Calculated properties

| compound | method | remark | log10 per-collision reaction probability (upper bound, 100 °C, high-pressure limit) | log10 per-collision reaction probability (upper bound, 200 °C, high-pressure limit) | log10 per-collision reaction probability (upper bound, 300 °C, high-pressure limit) | log10 per-collision reaction probability (upper bound, 400 °C, high-pressure limit) |
|---|---|---|---|---|---|---|
| gas-phase formation of Sc(SiHCl2)Br2 and HBr from ScBr3 and SiH2Cl2 by silylation | collision-limit rate theory on ωB97M-V//ωB97X-D3(BJ) | not checked against measurements; no saddle was found, and the real rate may be far lower | -21.3 | -16.9 | -14.0 | -11.9 |
| reaction of Al(CH3)2Cl with H2O2 to form Al(CH3)2(OOH) and HCl in the gas phase | collision-limit rate theory on ωB97M-V//ωB97X-D3(BJ) | this method missed its lab check on rates; no saddle was found, and the real rate may be far lower | -3.6 | -3.1 | -2.7 | -2.5 |
| metathesis reaction BF3 + AlCl3 → BClF2 + AlCl2F in the gas phase | collision-limit rate theory on ωB97M-V//ωB97X-D3(BJ) | not checked against measurements; no saddle was found, and the real rate may be far lower | -4.7 | -3.5 | -2.7 | -2.1 |
| protonolysis reaction AlCl3 + (CH3)3CNH2 → Al((CH3)3CNH)Cl2 + HCl in the gas phase | collision-limit rate theory on ωB97M-V//ωB97X-D3(BJ) | this method missed its lab check on rates; no saddle was found, and the real rate may be far lower; the pair may be trapped as a complex | -8.3 | -6.9 | -5.9 | -5.2 |
| ligand-exchange channel of the gas-phase AlCl3 + SiH3N(CH3)2 reaction leading to Al(N(CH3)2)Cl2 + SiH3Cl | collision-limit rate theory on ωB97M-V//ωB97X-D3(BJ) | not checked against measurements; no saddle was found, and the real rate may be far lower; the pair may be trapped as a complex | -2.1 | -1.8 | -1.6 | -1.5 |
| gas-phase ligand exchange Cu(P(CH3)3)Cp + AlH3 → CuH(P(CH3)3) + AlH2Cp | collision-limit rate theory on ωB97M-V//ωB97X-D3(BJ) | not checked against measurements; no saddle was found, and the real rate may be far lower; one step's saddle wasn't found in DFT | -3.9 | -2.9 | -2.2 | -1.7 |
| the gas-phase ligand exchange ScCp3 + AlH3 → ScHCp2 + AlH2Cp | collision-limit rate theory on ωB97M-V//ωB97X-D3(BJ) | not checked against measurements; no saddle was found, and the real rate may be far lower; the pair may be trapped as a complex | -0.9 | -0.3 | -0.1 | -0.1 |
| metathesis reaction ScCl3 + AlH(CH3)2 → ScHCl2 + Al(CH3)2Cl in the gas phase | collision-limit rate theory on ωB97M-V//ωB97X-D3(BJ) | not checked against measurements; no saddle was found, and the real rate may be far lower; the pair may be trapped as a complex | -5.3 | -4.0 | -3.1 | -2.5 |
| metathesis reaction Al(CH3)2Cl + AlH3 → AlH(CH3)Cl + AlH2(CH3) in the gas phase | collision-limit rate theory on ωB97M-V//ωB97X-D3(BJ) | not checked against measurements; no saddle was found, and the real rate may be far lower; the pair may be trapped as a complex | -0.1 | -0.1 | -0.1 | -0.1 |
| the gas-phase ligand exchange YCl3 + Si2H6 → YHCl2 + SiH3SiH2Cl | collision-limit rate theory on ωB97M-V//ωB97X-D3(BJ) | not checked against measurements; no saddle was found, and the real rate may be far lower | -18.5 | -14.2 | -11.4 | -9.5 |
| metathesis reaction YCl3 + AlH3 → YHCl2 + AlH2Cl in the gas phase | collision-limit rate theory on ωB97M-V//ωB97X-D3(BJ) | not checked against measurements; no saddle was found, and the real rate may be far lower; the pair may be trapped as a complex | -7.8 | -5.8 | -4.5 | -3.6 |
| protonolysis reaction PtCl2(CO)2 + HN(CH3)2 → Pt(N(CH3)2)Cl(CO)2 + HCl in the gas phase | collision-limit rate theory on ωB97M-V//ωB97X-D3(BJ) | this method missed its lab check on rates; no saddle was found, and the real rate may be far lower | -12.7 | -10.3 | -8.8 | -7.7 |
| reaction of NiCl2 with CH3OH to form Ni(CH3O)Cl and HCl in the gas phase | collision-limit rate theory on ωB97M-V//ωB97X-D3(BJ) | this method missed its lab check on rates; no saddle was found, and the real rate may be far lower | -7.4 | -5.7 | -4.6 | -3.9 |
| reaction of ZnCl2 with CH3OH to form Zn(CH3O)Cl and HCl in the gas phase | collision-limit rate theory on ωB97M-V//ωB97X-D3(BJ) | this method missed its lab check on rates; no saddle was found, and the real rate may be far lower | -13.0 | -10.2 | -8.4 | -7.2 |